DFT results

A surface Al atom (bonded to F and 4 O, and to C of the adsorbate; 1.8 Å below the adsorbate-free surface's top heavy atom) beside intact adsorbed CO on non-crystalline Al2O3 carrying 7.2 fluorine atoms per nm² of surface (at a coverage of 0.90/nm²) was studied in r²SCAN ΔSCF on r²SCAN+rVV10 geometries (remark: its lab check passed, but had no case like this; one small patch, and a learned potential made the glass; the surface is metastable, as it has a lower form; its calibration, in a metal, may not carry over), where its core-level Al 2p3/2 binding energy (from the vacuum level of the adsorbate-free surface, calibrated to one measured line) equals 82.01 eV.